Calculated properties

[r²SCAN+D3(BJ)] In2Ga2Se3Te (Cm): minimum optical phonon frequency ω_min at the Γ point (imaginary modes negative) = 44.18 cm-1
[GGA-PBEsol] NbWSi (Pnma): DOS near EF (about ±0.4 eV) = 0.611 states/eV per atom, VRH shear modulus G = 104.1 GPa, modulus of elasticity (Hill average) = 272.8 GPa, Voigt-Reuss-Hill Poisson ratio ν_VRH = 0.311, polycrystalline longitudinal sound velocity = 5.864 km s⁻¹, speed of sound (shear waves, polycrystal) = 3.073 km s⁻¹
[GGA-PBEsol] LaCo2Ga2B (P4/mmm): heat of formation = -0.48 eV per atom
[optPBE-vdW] NiCu4 (I4/m), +2.4% biaxial strain in the (001) plane: DOS near EF (about ±0.2 eV) = 0.445 states/eV per atom, ΔE vs. the undeformed cell = 4.532 meV atom⁻¹, mean in-plane stress σ∥ (positive = tensile) = 2.425 GPa
[r²SCAN] chalcopyrite-type ZnSnSb2: heat of formation = -0.11 eV per atom
[HISS] B19 MoPt: computed band-gap energy = 0.00 eV
[SOGGA] Hg2Mg4S3Se3 (P3m1): computed lowest direct bandgap = 0.815 eV
[r²SCAN+D3(BJ)] YLu2F3Br6 (C2/m): electron effective mass = 0.71 m₀